First-principles data

## Si-I, pair made of interstitial Fe and Sn on a lattice site ($\mathrm{Fe_{i}}$–$\mathrm{Sn_{Si}}$), charge +1, spin 3/2, about C2v symmetry, nucleus: Si with 4 Si at 2.34 to 2.36 Å, 4.55 Å from the atom with the most spin, mean of 4 alike
PBEsol on HSE06 geometries results
remark: the isotropic part lacks core polarization
²⁹Si isotropic hyperfine coupling constant: -3.37 MHz
axial spin-dipolar term b of the ²⁹Si A-tensor (A∥ = a$_{iso}$ + 2b): -0.74 MHz

## m-ZrO$_2$($\bar{1}$11) hydroxylated with 4.5 bridging OH nm⁻², reaction O-H* + Ru(tmm)(CO)3 → O-Ru(CO)3(tmm·H)* (Ru(tmm)(CO)3 = tricarbonyl(trimethylenemethane)ruthenium) at a full inhibitor layer of aniline (bound by aniline + OH* → C6H6N* + H2O; 2.3 per nm²), less one molecule per cell,, A = 1.33 nm², P = 10 Pa
transition-state theory on r2SCAN+rVV10 results
remark: not checked against measurements; other bonds change too; with estimated vibrations
log10 of the first-order pre-exponential factor for reaction of the adsorbed species in s⁻¹ at 250 °C: 12.6
log10 of the first-order rate constant for reaction of the adsorbed species, in s⁻¹, at 250 °C: 1.8

## gas-phase dissociation GaMe(nBu) → Ga(nBu) + CH3
B2GP-PLYP-D3(BJ)//ωB97X-D3(BJ) results
remark: not checked against measurements
bond dissociation energy at 0 K: 1.43 eV

## hafnium zirconium oxide HfZrO$_4$ (Pc), pair made of a missing O atom and Si at the Hf position ($\mathrm{v_{O}}$–$\mathrm{Si_{Hf}}$), ordered alloy, lowest-energy configuration for each charge state
DFT-r2SCAN results
remark: not checked against measurements
P$_{min}$ (q = 0), lowest principal value of the elastic dipole tensor P$_{ij}$ (P > 0 for expansion): 3.5 eV
middle principal value of the elastic dipole tensor P$_{ij}$ at q = 0 (positive = expands the crystal): 7.0 eV
maximum eigenvalue of the elastic dipole tensor P$_{ij}$ for q = 0 (positive = expansive): 10.1 eV

## gas-phase DEA pathway from Ge(SH)$_4$ to the fragment anion SH⁻ and its neutral counterpart Ge(SH)$_3$
ωB97M-V//ωB97X-D3(BJ) results
remark: not checked against measurements
thermodynamic threshold energy at 0 K: 0.80 eV

## bare W(110), reaction OctSH → C8H17S* + H* (by C-H scission; OctSH = 1-octanethiol), 1.48 nm² cell
RPBE//r2SCAN+rVV10 results
remark: r2SCAN+rVV10 missed its lab check on barriers; crowded by its periodic images
surface reaction barrier starting from the adsorbed state: 1.11 eV
transition-state level, with the zero of energy at the separated reactants: 0.80 eV

## Ni segregant at the coincidence interface between Mo(110) and β-Si$_3$N$_4$(0001), 1 solute per 1.05 nm², 15:2 surface unit cell match, twist angle 19.5°, Si$_3$N$_4$ strain 3.6% and 1.5%
DFT-r2SCAN results
remark: this method missed its lab check; an idealized interface, with no sites tried inside the Si3N4; the fracture surfaces are metastable
solute-induced change in the work of separation per solute atom in the Rice-Wang model, solute on the Mo side after fracture (negative = embrittling): 0.87 eV
W$_{sep}$(segregated) − W$_{sep}$(clean), solute on the Mo free surface: 0.13 J/m²

## c-In$_2$O$_3$, interstitial Pd ($\mathrm{Pd_{i}}$)
DFT-HSE06 results
remark: a lower state may be missing; less sure for a partly filled d or f shell; the host's gap may be too narrow; this method missed its lab check
transition level ε(4+/3+) measured from the VBM: 0.57 eV
transition level ε(4+/3+) measured down from the CBM: 2.03 eV
transition level ε(3+/2+) measured from the VBM: 0.85 eV
transition level ε(3+/2+) measured down from the CBM: 1.75 eV
transition level ε(2+/+) measured from the VBM: 1.79 eV
transition level ε(2+/+) measured down from the CBM: 0.82 eV

## otherwise hydrogen-terminated GaN(0001) surface with one substitutional silicon atom on the nearest same-sublattice top-layer site not bonded to the reaction site, reaction CH3* + H* → CH4(g) (recombinative desorption) at two neighbouring top atoms (Ga-CH3 and Ga-H), H coverage of 3/4 monolayer, surface supercell of 1.05 nm²
transition-state theory on RPBE//r2SCAN+rVV10 results
remark: r2SCAN+rVV10 missed its lab check on barriers
log10 of the rate constant in s⁻¹ at 700 °C: 0.5
log10 of the rate constant in s⁻¹ at 900 °C: 2.7
log10 of the rate constant in s⁻¹ at 1100 °C: 4.2

## the aqueous conversion of [Cu(H3SiO4)(OH)(H2O)3] (square pyramidal, doublet, ligand bound by 1 O, protonated at O ×3) to [Cu(H2SiO4)(H2O)2] (square planar, doublet, ligand bound by 2 O, protonated at O ×2), balanced by liquid water; ligand, in any protonation state: silicate
PBE0-D3(BJ)/SMD//B3LYP-D4 with no outer waters results
remark: not checked against measurements
standard Gibbs free energy change at 25 °C: 7.8 kJ/mol

## reaction Ru(acac)3* → Ru(acac)2* + acac* on Ru(0001) precovered with 1.3 acac per nm², 1.59 nm² cell, acac: acetylacetonate
harmonic transition-state theory on rev-vdW-DF2 results
remark: this method missed its lab check on clean surfaces' barriers; the barrier may be too high, as the path starts above the reactants' lowest state; any barrier to entering the layer is left out; DFT didn't follow the whole path; may be too fast, as any rise to the separated fragments isn't counted
common logarithm of the reaction probability per surface collision from the gas phase at 300 °C, layer blocking not included: 0.0

## low quartz (SiO$_2$), C at the Si position ($\mathrm{C_{Si}}$), charge 0, C2 symmetry, local vibrational mode: the 5th highest of 6, in a phonon gap
DFT-r2SCAN results
remark: its lab check passed, but had no case like this
harmonic vibrational frequency shift on substituting ¹³C for the defect's ¹²C: -7.9 cm-1